{"formula": "Σ7 (321)[-111] symmetric tilt grain boundary in fcc Cu", "case": "stretched perpendicular to the GB plane at 0 K, in-plane lattice parameters fixed, bicrystal of 50 sites, 4.4 Å minimum width, GBs 12 Å apart, energy cutoff of 450 eV, strain measured from the undoped bicrystal length, tension taken as positive", "xc": "DFT (PBEsol)", "remark": "not fully relaxed", "σ_n at ε = 17.25% [GPa]": 12.3, "σ_n at ε = 18% [GPa]": 12.2, "σ_n at ε = 21% [GPa]": 11.7, "σ_n at ε = 24% [GPa]": 12.2}
{"formula": "reaction Rh(acac)(cod)* + O* → Rh(cod)* + CH3C(O)2CHC(CH3)O* on Rh(111) precovered with 5.1 O per nm²", "case": "1.57 nm² cell, acac: acetylacetonate, cod: 1,5-cyclooctadiene", "xc": "rev-vdW-DF2", "remark": "the barrier may be far too high, as the path may not begin at the reactant's lowest pose; the barrier may be too low, as DFT didn't follow the whole path; DFT didn't follow the whole path", "Rh-O separation at the saddle point for the dissociating bond [Å]": 2.12, "d(C–O) at the transition state for the incipient bond [Å]": 2.23, "transition-state imaginary-mode wavenumber with immobile slab atoms, sign dropped [1/cm]": 250, "net Bader charge on the adsorbate in the activated complex [e]": -0.62, "zero-point energy correction to the forward activation energy [eV]": -0.04}
{"formula": "OH-terminated α-cristobalite SiO2(101), 4.9 single SiOH/nm²", "case": "reaction O-Mn(EtCp)* + NH3 → O-Mn(NH2)* + EtCpH (co-reactant's ligand exchange; following O-H* + Mn(EtCp)2 → O-Mn(EtCp)* + EtCpH; the grafted Mn is bonded to one O and one OH of the surface), periodic surface cell, 1.63 nm²", "xc": "HSE06-D3(BJ)//r²SCAN+rVV10", "remark": "not checked against measurements", "adsorption energy before reaction, E(adsorbed) − E(separated) [eV]": -0.92, "reaction energy from separated reactants to separated products, best site found [eV]": 0.70}
{"formula": "Zr(CH3)Br3* + H* ⟶ ZrBr3* + CH4* on the Al-terminated (110) slab of ZrAl3 in the D0₂₃ structure", "xc": "harmonic transition-state theory on r²SCAN+rVV10//rev-vdW-DF2", "remark": "the same calculation in rev-vdW-DF2 missed its lab check on barriers", "log₁₀(k_1/s⁻¹), forward step, per site with θ = 1 for each adsorbed reactant, T = 200 °C": 2.0, "log₁₀(k_1/s⁻¹), forward step, per site with θ = 1 for each adsorbed reactant, T = 300 °C": 4.0, "log₁₀(k_1/s⁻¹), forward step, per site with θ = 1 for each adsorbed reactant, T = 400 °C": 5.4, "log10(k_rev/s⁻¹) at 300 °C, per site at unit coverages": 5.4}
{"formula": "alpha-arsenic telluride", "case": "nickel on the arsenic site (NiAs), Wyckoff letter i, multiplicity 4, bonded to 6 Te, mean bond length 2.88 Å", "xc": "DD-RSH-CAM", "remark": "a further charge may be stable; this method missed its lab check", "max. stable charge state q [e]": 0.00, "lowest stable net charge [e]": -1}
{"formula": "fluorinated β-phase Ga2O3(010) with terminal and bridging F densities of 2.9 and 8.7 per nm²", "case": "surface Ga atom (bonded to 3 F and 3 O; 1.5 Å below the adsorbate-free surface's top heavy atom) beside reacted HfCl4 (split into Cl3Hf (on F and Ga) and Cl (on Ga)), θ = 0.73 nm⁻²", "xc": "PBEsol ΔSCF on r²SCAN+rVV10 geometries", "remark": "its lab check passed, but had no case like this; the surface is metastable, as it has a lower form; its calibration, in a metal, may not carry over; other products may be lower", "Ga 2p3/2 binding energy (referenced to the vacuum level of the adsorbate-free surface, calibrated to one measured line) [eV]": 1124.12}
{"formula": "F-terminated m-HfO2(-111) (18.3 F nm⁻²)", "case": "Si atom (bonded to 3 H and N; Si-N 1.70 Å) of intact adsorbed trisilylamine, θ = 0.76 nm⁻²", "xc": "r²SCAN on r²SCAN+rVV10 geometries", "remark": "the surface is metastable, as it has a lower form; a bond of the surface opens", "ground-state q_Bader(Si) [e]": 2.76, "atoms-in-molecules (AIM) charge on Si with the core vacancy present and its charge counted [e]": 2.13, "gain in QTAIM electron population of the adsorbate due to the core hole (exaggerates the charge transfer)": 0.12}
{"formula": "amorphous phase of CaMgSi2O6", "case": "one He atom, at one cell's bottleneck, in a ring of 2 Mg, 3 Si and 5 O atoms, centred 1.86 Å from the nearest atom of the undisturbed glass, closest contact He to O 2.12 Å", "xc": "r²SCAN on r²SCAN+rVV10 geometries", "remark": "not checked against measurements; a learned potential made the glass", "percolation barrier for permeation through the glass, measured from the free gas [eV]": 1.11, "activation energy for diffusion, from the most stable site to the top of the easiest path through the glass [eV]": 0.96}
{"formula": "pristine bixbyite-type In2O3(111)", "case": "O atom (bonded to O and In of the surface) of adsorbed atomic O, θ = 0.56 nm⁻²", "xc": "PBEsol ΔSCF on r²SCAN+rVV10 geometries", "remark": "a bond of the surface opens", "O 1s binding energy (referenced to the vacuum level of the adsorbate-free surface, calibrated to one measured line) [eV]": 535.90, "O 1s relative binding energy (substrate line set to zero) [eV]": 0.79}
{"formula": "nickel monosilicide", "sg": "Pnma", "case": "mode I cleavage on (100), MnP-type cell with c > a > b, cleaved at a 0.73 Å layer spacing, leaving Si atoms topmost on each face", "xc": "r2SCAN meta-GGA", "traction at a rigid opening displacement of 1.4 Å [GPa]": 18.0, "traction at a rigid opening displacement of 1.9 Å [GPa]": 7.69, "traction at a rigid opening displacement of 2.6 Å [GPa]": 2.71, "traction at a rigid opening displacement of 3.6 Å [GPa]": 0.54}
{"formula": "a single Zr adatom on monolayer WS2", "xc": "r²SCAN+rVV10", "remark": "the adatom is metastable, as it's lower once it enters or rearranges the surface", "shortest distance to an S atom at the most stable adsorption site [Å]": 2.48, "vertical distance above the outermost atom of the clean surface, at the minimum-energy site [Å]": 1.69, "Bader charge at the lowest-energy site [e]": 1.06, "adatom spin moment magnitude (Hirshfeld) at the preferred adsorption site [μ_B]": 2.14}
{"formula": "platinum(465) surface", "sg": "Fm-3m", "case": "off-cut from (111), not reconstructed", "xc": "DFT (PBEsol)", "remark": "not checked against measurements", "surface energy γ [J m-2]": 2.0, "lab value": "Pt (Fm-3m): mean surface energy 2.28 J/m² (polycrystal)"}
{"formula": "amorphous In-Ga oxide (In:Ga = 1:5)", "case": "O atom (bonded to 1 In and 2 Ga; 2.17 Å from the defect) at an O vacancy holding two H (charge +2; as one H on metal and a hydroxyl; the missing O was bonded to 1 In and 2 Ga; nearest metals Ga at 1.8 Å, Ga at 1.9 Å, In at 2.5 Å, Ga at 3.2 Å and Ga at 3.6 Å)", "xc": "LAK on r²SCAN geometries", "remark": "such values missed their lab check; a learned potential made the glass", "¹⁷O quadrupole coupling constant (C_Q) [MHz]": 6.17}
{"formula": "gaseous Ti(CH2tBu)Cl3", "case": "name: trichloro(neopentyl)titanium", "xc": "ωB97M-V//ωB97X-D3(BJ)", "E(anion//anion) − E(anion//neutral) [eV]": -0.51}
{"formula": "O(2×2)/Ru(0001) surface with hcp-site O at 1/4 ML coverage", "case": "S atom (bonded to 3 Ru of the surface) of adsorbed atomic S, θ = 0.99 nm⁻²", "xc": "r²SCAN+rVV10", "S(adsorbate)-Ru(surface) bond distance [Å]": 2.31, "perpendicular height above the outermost heavy atom of the adsorbate-free substrate [Å]": 0.7}
{"formula": "Si(100)-(2×1), with one Br on each dimer atom", "case": "etch step (*Si)2SiBr2 + Br2(g) → (*Si)SiBr3 + *SiBr (Br2 breaking the Si-Si back bond; once the site has reacted with 1 Br2), 1.18 nm² cell", "xc": "r²SCAN+rVV10", "remark": "not checked against measurements; includes the strain of a crowded layer; one ligand starts as a bridge to another atom", "E_ads of the reactant prior to reaction (more negative = stronger binding) [eV]": -0.32}
{"formula": "ZrF4 (β polymorph), (-111) surface", "case": "ligand transfer F* + Al(CH3)3 → CH3* + AlF(CH3)2, which hands CH3 to a top Zr atom (originally bonded to 6 F), 1.80 nm^2 surface supercell", "xc": "r²SCAN+rVV10", "remark": "this method missed its lab check on barriers; a higher saddle may lie on the way; a lower path may exist; a more strongly bound state lies off this path", "effective activation energy E_a,eff (largest uphill climb from any state to a later one, desorption included) [eV]": 1.57}
{"formula": "HCOOH* → HCOO* + H* on Ir(111) with 2.5 Me-amd per nm²", "case": "1.61 nm² cell, Me-amd: N,N'-dimethylacetamidinate", "xc": "optB88-vdW//rev-vdW-DF2", "remark": "not checked against measurements", "ΔE_r (each adsorbed species calculated separately) [eV]": -0.46}
{"formula": "amorphous In-Ga-Zn oxide (In:Ga:Zn = 3:2:1)", "case": "In atom (bonded to 6 O; 3.32 Å from the defect) at interstitial H (charge +1; as a hydroxyl; nearest metals Zn at 2.3 Å, Ga at 2.4 Å, In at 2.6 Å, Ga at 3.0 Å and In at 3.0 Å)", "xc": "r2SCAN meta-GGA", "remark": "such values missed their lab check, which had only other elements; a learned potential made the glass", "quadrupole coupling constant C_Q of ¹¹⁵In [MHz]": 254, "η (EFG)": 0.17}
{"formula": "oxygen vacancy near the Al2O3/Al0.25Ga0.75N(0001) interface", "case": "depth 0.8 Å in the amorphous Al2O3 from interface 1 (Ga-polar (0001) Al0.25Ga0.75N/a-Al2O3), site with 2 Al and 1 Ga neighbours", "xc": "HSE06 hybrid DFT", "remark": "one site in one model; a lower structure may be missing; this method missed its lab check; includes rebonding", "configuration coordinate displacement ΔQ for the +2/0 transition [amu^½ Å]": 8.7}
{"formula": "cubic yttrium oxide", "sg": "Ia-3", "case": "nitrogen–nitrogen defect pair (NO–NO), charge +3, spin 1/2, about C1 symmetry, nucleus: Y with 5 O at 2.13 to 2.29 Å and 1 N at 2.58 Å, 2.58 Å from the atom with the most spin", "xc": "HSE06 hybrid DFT", "remark": "the isotropic part lacks core polarization", "A_iso(⁸⁹Y) [MHz]": -9.30, "A_dip(⁸⁹Y) (A∥ = A_iso + 2A_dip) [MHz]": -1.55}
{"formula": "clean GaN(10-10) surface", "case": "ordered monolayer of the phosphonic acid C12H24F3O3P (R-PO(OH)2 → RPO3H* + H*, R = 12,12,12-trifluorododecyl, H* on a surface anion), coverage 2.43 molecules nm⁻², 2 per surface cell", "xc": "rev-vdW-DF2", "remark": "not checked against measurements; protons moved, so the layer isn't quite the equation's product", "reaction energy per molecule relative to the uncoated surface and gas-phase molecules (negative = favorable) [eV]": -5.98, "area-normalised energy of reaction between the uncoated substrate and the vapour (negative when exothermic) [eV/nm²]": -14.5}
{"formula": "titanium carbide", "sg": "Fm-3m", "case": "yttrium diffusion via vacancies, substitutional on the Ti site, paired with V_Ti", "xc": "r2SCAN meta-GGA", "yttrium Bader net charge in the minimum-energy state [e]": 1.67, "m_Y, lowest-energy state [μ_B]": 0, "ΔV_rel (ground state) [Å³]": 7.9, "d_min(Y-C) in the lowest-energy configuration [Å]": 2.30}
{"formula": "trimolybdenum silicide", "sg": "Pm-3n", "case": "beryllium interstitial (Be_i)", "xc": "RPBE on r²SCAN geometries", "remark": "not checked against measurements", "solution energy of Be relative to bulk Be [eV]": 4.27}
{"formula": "β-silicon nitride", "sg": "P63/m", "case": "carbon–vacancy defect pair (CSi–VN), N site with 3 Si ligands, mean bond length 1.73 Å, net spin moment 1 μB when the charge is +2 and 0 μB when it is +1", "xc": "r2SCAN meta-GGA", "remark": "one charge is never the lowest (negative U); one charge would lose its carrier to a band; this method missed its lab check", "(+1/+2) thermodynamic transition level above the valence band edge [eV]": -0.17, "(+1/+2) thermodynamic transition level below the conduction band edge [eV]": 5.15}
{"formula": "hydroxylated (0001) surface of α-Al2O3 at a bridging OH coverage of 15.3 nm⁻²", "case": "band of the rock of CH3 bonded to N (the 3rd highest in wavenumber of 3 such; 2 modes per cell) at the reacting site before the step O-H* + O-SiMe2(NMe2)* → (O)2SiMe2* + HNMe2 (earlier: SiMe2(NMe2)2 binds at O-H and loses NMe2 as HNMe2), supercell cross-section 1.4 nm²", "xc": "r²SCAN+rVV10", "remark": "not checked against measurements", "IR intensity per cell from the dynamic dipole normal to the surface [km/mol]": 0.0}
{"formula": "bare Au(111)", "case": "ordered monolayer of the phosphonic acid C11H23O3P (R-PO(OH)2 → RPO3H* + ½ H2, R = undec-10-enyl), 3.92 molecules per nm², 2 per cell", "xc": "r²SCAN+rVV10 on rev-vdW-DF2 geometries", "remark": "this kind of calculation missed its lab check; such changes were mostly too negative; without the herringbone reconstruction", "coating-induced work function change [eV]": -0.47}
{"formula": "reaction cod* → cyclo[CCH2CH2CHCHCH2CH2CH]* + H* on Al/Cu-terminated θ-CuAl2(101)", "case": "cod: 1,5-cyclooctadiene", "xc": "RPBE//rev-vdW-DF2", "apparent activation barrier, referenced to the gas-phase reactant [eV]": 1.60}
{"formula": "amorphous In-Ga-Zn oxide (In:Ga:Zn = 1:3:2)", "case": "O atom (bonded to 1 Ga and 3 Zn; 3.10 Å from the defect) at an O vacancy (charge 0; the missing O was bonded to 2 In and 2 Zn; nearest metals Zn at 1.4 Å, In at 1.8 Å, Zn at 2.3 Å, In at 3.1 Å and Zn at 3.2 Å)", "xc": "r2SCAN meta-GGA", "remark": "such values missed their lab check; a learned potential made the glass; the sign means little, as η is near 1", "¹⁷O quadrupole coupling constant (C_Q) [MHz]": 2.17, "η (EFG)": 0.92}
{"formula": "interstitial H near the interface of SiO2 on Ge(001)", "case": "4.2 Å into the Ge from interface 2, bonded to 2 Ge at charge +1, bonded to 1 Ge at charge -1", "xc": "HISS", "remark": "one site in one model; its depth differs with its charge; the same calculation in HSE06 missed its lab check", "disproportionation energy U_eff for 2 D^q → D^(q+1) + D^(q−1), q = 0 [eV]": 0.07}
{"formula": "gas-phase oxidative-addition pathway from Ru(PF3)4 + CH4 to RuH(CH3)(PF3)4", "xc": "PBE0-D3(BJ)//ωB97X-D3(BJ)", "remark": "the same calculation in ωB97M-V missed its lab check on activation energies", "activation enthalpy at 298 K relative to the separated reactants on the singlet surface [kJ/mol]": 14.9}
{"formula": "In-Ga-Zn oxide (amorphous, 2:1:3 metal atomic ratio)", "case": "In atom (bonded to 4 O at 2.08 to 2.12 Å), quenched, defect-free, sample ID 5", "xc": "HSE06 on r²SCAN geometries", "remark": "such values missed their lab check, which had only other elements; a learned potential made the glass", "quadrupole coupling constant C_Q of ¹¹⁵In [MHz]": 208}